Relaxed structures from a DFT study of Cl on O's site next to Mg on Ga's site in Ga2O3 (C2/m); on the O site with 3 Ga at a mean 1.91 Å and the Ga site with 6 O at a mean 2.00 Å

They can include metastable forms, forms that only their symmetry keeps from distorting, and reference structures, such as a clean host or a free molecule. Many lattices were held, and may come from another functional. Learned potentials proposed many of the starting structures, and made any amorphous part.

A supercell with the defect (1 Cl, 67 Ga, 1 Mg and 101 O atoms, charge +1, net moment 1 μB), relaxed in HSE06:
170
Lattice="-3.3507 -4.5598 -11.2842 -1.3888 -12.1593 5.641 -10.8679 6.0797 -5.6454" pbc="T T T"
Ga -13.511 1.524 -15.264
O -13.059 -4.56 -13.484
O -13.075 -1.518 -13.495
O -13.066 1.516 -13.491
Ga -10.185 -3.051 -12.947
Ga -10.179 -0.013 -12.934
O -9.181 -4.573 -12.654
O -9.188 -1.538 -12.639
Ga -13.417 -6.078 -12.331
Ga -13.42 -3.032 -12.343
Ga -13.418 0 -12.338
O -11.505 -6.077 -11.659
O -5.372 -4.562 -11.665
O -11.533 -3.036 -11.658
O -11.526 -0.007 -11.647
O -7.418 -6.072 -11.044
O -7.427 -3.061 -10.96
O -13.58 -7.597 -10.929
O -13.594 -4.573 -10.929
O -13.59 -1.52 -10.932
Ga -5.524 -3.045 -10.255
Ga -11.715 -1.508 -10.25
Ga -11.673 -10.645 -10.231
Ga -11.73 -7.626 -10.245
Ga -5.525 -6.077 -10.248
Ga -11.754 -4.547 -10.244
Ga -11.692 1.516 -10.241
Ga -8.953 -6.094 -10.086
O -9.818 -7.655 -9.952
O -9.83 -4.527 -9.968
O -3.628 -6.07 -9.927
O -9.793 -1.508 -9.911
O -9.784 1.502 -9.895
Ga -8.819 -3.026 -9.79
Ga -8.759 -9.128 -9.589
Ga -8.781 -0.002 -9.597
O -12.017 -12.162 -9.068
O -12.037 -9.132 -9.074
O -5.836 -7.605 -9.097
O -12.022 -6.091 -9.102
O -5.856 -4.538 -9.083
O -12.062 -3.023 -9.098
O -5.928 -1.547 -9.075
O -12.042 -0.001 -9.08
O -12.019 3.038 -9.088
Cl -8.012 -6.089 -8.053
O -8.402 -2.973 -7.919
O -8.317 -12.182 -7.85
O -8.35 -9.147 -7.8
O -8.338 0.017 -7.822
Ga -5.455 -10.648 -7.3
Ga -11.563 -9.13 -7.307
Ga -5.442 -7.616 -7.3
Ga -11.561 -6.068 -7.327
Ga -5.423 -4.551 -7.281
Ga -11.605 -3.043 -7.324
Ga -5.417 -1.511 -7.313
Ga -11.57 -0.001 -7.313
Ga -11.559 3.038 -7.316
O -10.598 -4.538 -7.093
O -4.457 -12.162 -7.016
O -10.581 -10.653 -6.998
O -4.458 -9.134 -7.011
O -10.564 -7.599 -7.034
O -4.464 -6.088 -7.011
O -4.433 -3.028 -7.017
O -10.568 -1.535 -7.044
O -10.578 1.516 -7.018
O -10.565 4.553 -7.026
Ga -8.658 -13.696 -6.71
Ga -8.671 -10.695 -6.677
Ga -2.522 -3.039 -6.699
Ga -8.669 1.551 -6.674
Ga -8.7 -1.411 -6.568
Ga -8.732 -7.755 -6.49
Mg -8.764 -4.494 -6.419
O -6.776 -13.693 -6.006
O -6.786 -10.66 -5.991
O -12.898 -9.126 -6.011
O -6.78 -7.647 -5.981
O -12.886 -6.08 -6.016
O -6.749 -4.524 -5.971
O -6.784 -1.52 -6.044
O -6.771 1.52 -5.995
O -8.84 -12.186 -5.268
O -2.706 -4.561 -5.285
O -2.685 -1.516 -5.301
O -8.835 0.045 -5.251
O -8.826 3.045 -5.269
O -8.846 -9.188 -5.21
O -8.831 -6.177 -5.245
O -8.84 -2.908 -5.231
Ga -6.951 -12.174 -4.589
Ga -6.919 -9.143 -4.554
Ga -13.065 -7.602 -4.606
Ga -6.934 -6.085 -4.578
Ga -6.922 -3.04 -4.609
Ga -6.918 0.027 -4.597
Ga -6.937 3.048 -4.584
O -5.016 -15.196 -4.279
O -5.044 -12.172 -4.262
O -5.022 -9.13 -4.258
O -11.158 -7.615 -4.279
O -5.031 -6.087 -4.263
O -11.118 -4.557 -4.305
O -5.021 -3.037 -4.267
O -11.173 -1.498 -4.274
O -5.017 0.005 -4.286
O -11.158 1.525 -4.28
Ga -4.04 -13.679 -3.977
Ga -4.055 -10.654 -3.972
Ga -4.043 -7.605 -3.97
Ga -10.177 -6.099 -3.956
Ga -4.044 -4.566 -3.993
Ga -10.187 -3.009 -3.955
Ga -4.03 -1.52 -4.026
Ga -10.187 0.014 -3.96
Ga -10.176 3.044 -3.983
Ga -10.208 -9.141 -3.932
O -7.264 -1.501 -3.474
O -7.281 -10.661 -3.42
O -7.265 -7.612 -3.419
O -7.298 -4.552 -3.432
O -7.276 1.524 -3.432
O -3.542 -1.526 -2.269
O -3.564 -13.678 -2.214
O -3.566 -10.641 -2.21
O -9.703 -9.11 -2.184
O -3.588 -7.6 -2.198
O -9.712 -6.085 -2.195
O -3.586 -4.573 -2.216
O -9.712 -3.032 -2.196
O -3.566 1.52 -2.236
Ga -6.826 -4.548 -1.656
Ga -6.852 -1.514 -1.714
Ga -6.82 -10.641 -1.649
Ga -6.818 -7.596 -1.646
O -5.822 -12.158 -1.377
O -5.834 -9.122 -1.364
O -5.84 -6.068 -1.362
O -11.956 -4.561 -1.385
O -5.836 -3.015 -1.371
Ga -3.905 -12.159 -1.056
Ga -10.052 -4.564 -1.051
Ga -3.892 -3.046 -1.11
Ga -3.879 -0.012 -1.135
Ga -3.925 -9.122 -1.047
Ga -10.05 -7.592 -1.025
Ga -3.932 -6.081 -1.04
O -2.041 -9.11 -0.359
O -2.037 -6.078 -0.366
O -8.175 -4.564 -0.367
O -2.032 -3.036 -0.381
O -8.156 -7.598 -0.349
O -4.075 -10.641 0.351
O -4.094 -7.596 0.367
O -10.213 -6.081 0.366
O -4.092 -4.544 0.372
Ga -2.18 -10.639 1.036
Ga -2.199 -4.563 1.036
Ga -2.214 -7.595 1.054
O -6.416 -9.119 1.374
O -6.413 -6.076 1.392
Ga -5.418 -10.633 1.632
Ga -5.432 -7.6 1.66
O -2.515 -12.156 2.193
O -2.527 -9.127 2.202
O -2.561 -6.075 2.209
Ga -2.063 -12.165 3.968
Ga -2.084 -9.126 3.978
